{"formula": "BCl3 adsorbed on H-terminated Ge(110), with one H on each top Ge atom", "case": "not dissociated, surface concentration 0.74E14 cm-2", "xc": "r2SCAN+rVV10", "minimum non-bonding separation of adsorbate B from surface H [Å]": 2.56, "largest Δd(B-Cl) on adsorption [Å]": 0.003}